Calculations on CH3O adsorbed on Ru(0001) precovered with 1.9 (EtCp) per nm² (1.59 nm² cell) with rev-vdW-DF2 (remark: this method missed its lab check on clean surfaces) yield a formation energy E<sub>f</sub> with respect to gaseous CH<sub>4</sub>, H<sub>2</sub>O and H<sub>2</sub> of 0.50 eV. Calculations on the Cl-loss channel forming CBr<sub>2</sub>⁻ in DEA to gaseous CClBr<sub>2</sub> with r2SCAN-D4//ωB97X-D3(BJ) (remark: not checked against measurements) yield a thermochemical onset at 0 K of 1.02 eV. With r²SCAN, we obtain for D022 Al3Ti(112) under a thin melt-quenched Al2O3 layer (layer of 50 atoms per nm², mean of 2 samples, 110 Å² surface cell) (remark: a learned potential made the layer) an average length of the Al–Al bonds joining the added atoms to the substrate of 2.76 Å, a mean Al-O bond length between added atoms and substrate of 1.88 Å, a mean Ti-Al bond length between added atoms and substrate of 2.95 Å and a mean Ti-O bond length between added atoms and substrate of 2.06 Å. With r²SCAN, we obtain for TiN in Fm-3m, No. 225 (in compression along [111], other stresses relaxed) an elastic strain energy per atom under a compressive strain of 0.8% of 0.8 meV atom⁻¹, an elastic strain energy per atom under a compressive strain of 2% of 5.3 meV atom⁻¹, an elastic strain energy per atom under a compressive strain of 4% of 21.7 meV atom⁻¹, an elastic strain energy per atom under a compressive strain of 6% of 49.2 meV atom⁻¹, an elastic strain energy per atom under a compressive strain of 8% of 88.2 meV atom⁻¹ and an elastic strain energy per atom under a compressive strain of 10% of 139.2 meV atom⁻¹. With r2SCAN+rVV10, we obtain for polar orthorhombic (Pca21) ZrO2 with Gd on 6.25% of the cation sites and compensating vacancies on 1.56% of the O sites ((001) film at +2% biaxial strain, one quasi-random Zr30Gd2O63 cell) (remark: not checked against measurements) a mean static relative permittivity at constant strain of 28.4, an out-of-plane static relative permittivity of the film, strain-clamped of 31.9, a mean optical dielectric constant of 4.97, a clamped static relative permittivity along a (long axis) of 22.4, a low-frequency dielectric constant along [010], clamped cell of 31.0 and an ε<sub>33</sub>^S (static, polar axis c) of 31.9. Calculations on the fragmentation of adsorbed Al(C<sub>2</sub>H<sub>5</sub>)<sub>2</sub>(CH<sub>3</sub>) into Al(C<sub>2</sub>H<sub>5</sub>)<sub>2</sub> and CH<sub>3</sub> adspecies on Al-terminated Al<sub>3</sub>Ti(110) with rev-vdW-DF2 (remark: this method missed its lab check) yield an E<sub>TS</sub> − E<sub>IS</sub>, with the adsorbed reactant as initial state of 0.01 eV and a saddle-point energy with respect to the gaseous reactant of -1.08 eV. With RPBE, we obtain for F at the Σ3 (110) twist grain boundary in bcc Mo (one solute atom per 0.84 nm²) (remark: the same calculation in r2SCAN missed its lab check) a lowest segregation energy, referenced to a substitutional site in bulk Mo (negative values favour segregation) of -0.53 eV. Calculations on cyclo[CH2CH2CH2CH2CH2CH2CHCH] adsorbed on Al/Ir-terminated IrAl(110) with optB88-vdW//rev-vdW-DF2 (remark: the same calculation in rev-vdW-DF2 missed its lab check) yield a ΔE<sub>ads</sub> (negative for stable adsorption) of -1.55 eV and a formation energy ΔE<sub>f</sub> with respect to gaseous CH<sub>4</sub> and H<sub>2</sub> of 5.27 eV. With r2SCAN+rVV10, we obtain for wurtzite-structure GaN with 8.33% of its cation sites occupied by Y ((0001) film at -1% biaxial strain, one quasi-random Ga44Y4N48 cell) an ECN(Ga) of 4.0, a mean Ga bond length of 1.943 Å, an ECN(Y) of 4.0, a mean Y bond length of 2.189 Å, an ECN(N) of 3.9 and a mean N bond length of 1.951 Å. With r2SCAN+rVV10, we obtain for W_2 cluster adsorbed on a freestanding MoS<sub>2</sub> monolayer with a top-side S vacancy concentration of 1/16 (lowest form found, unreacted with the surface) (remark: this method missed its lab check; each separated part has a vacancy of its own; rests on an intact structure that is metastable against reacting with the surface; the flat form isn't level) a cluster binding energy per atom vs. separated adatoms on the surface (positive = bound) of 0.19 eV and a dissociation energy for loss of one atom as an isolated adatom of 0.38 eV. Calculations on wurtzite-type GaN with zinc substituted on 25% and zirconium on 25% of the cation sites (stress-free, one quasi-random Ga24Zn12Zr12N48 cell) with HSE (remark: the same calculation in r2SCAN+rVV10 missed its lab check) yield an ordinary component of the high-frequency dielectric tensor, E ⊥ c of 5.83 and a high-frequency dielectric constant parallel to the c axis of 5.95. With r²SCAN, we obtain for an In atom (bonded to 5 O; 3.53 Å from the defect) at an O vacancy (charge 0; the missing O was bonded to 2 In and 2 Zn; nearest metals In at 1.4 Å, Zn at 2.0 Å, Zn at 2.0 Å, Zn at 3.3 Å and Ga at 3.3 Å) in amorphous InGaZnO<sub>4</sub> quenched at 270 K/ps (remark: such values missed their lab check, which had only other elements; a learned potential made the glass; the structure isn't a minimum in HSE06; includes a lasting rearrangement of the glass) an indium-115 quadrupolar coupling C_Q of -176 MHz and an electric field gradient asymmetry parameter of 0.84. With PBE0-D3(BJ) on r2SCAN+rVV10 geometries, we obtain for the reaction Si-O + H2 → Si-H + H-O of one molecule with one Si-O bond in organosilicate glass (SiCOH) with 25% of its bridges as Si-CH<sub>2</sub>-Si (Si<sub>32</sub>C<sub>16</sub>O<sub>48</sub>H<sub>32</sub> model) (at the bond with the lowest transition state found) (remark: barely checked against measurements; the glass is a bond-switching model; probably about 0.2 eV too low, to judge by coupled cluster on molecules) an activation energy E<sub>a</sub> from the lowest-energy pre-reaction state at the bond of 2.27 eV. Calculations on the gas-phase reaction CH3N(CH3)CH2CHNCH3 → CH3N(CH3)CH2CHN + CH3 with r2SCAN+rVV10//PBE0-D3(BJ) (remark: not checked against measurements) yield a reaction enthalpy Δ<sub>r</sub>H at T = 298 K of 276.1 kJ/mol. Calculations on the Si–O bond-breaking step in the wet etching of SiO<sub>2</sub> (modeled by the Si(OH)<sub>2</sub>F-OSiH<sub>3</sub> cluster) by aqueous HO<sub>2</sub>⁻ with retention of the etchant's O–O bond (3 further explicit waters, etchant at 1 mol/L, associative path) with LC-ωPBE-D3(BJ)/SMD//B3LYP-D4 (remark: this method missed its lab check; the change with temperature is unreliable) yield a log10(k<sub>Eyring</sub>/s⁻¹) per bond at 80 °C with 1 mol/L etchant of 2.4. With transition-state theory on CCSD(T)//PBE0-D3(BJ), we obtain for the gas-phase reaction AlH2(OtBu) → AlH + tBuOH (remark: not checked against measurements) a log10 of the high-pressure-limit unimolecular rate constant k∞ in s⁻¹ at 200 °C of -19.0, a log10 of the high-pressure-limit unimolecular rate constant k∞ in s⁻¹ at 300 °C of -13.3 and a log10 of the high-pressure-limit unimolecular rate constant k∞ in s⁻¹ at 400 °C of -9.3.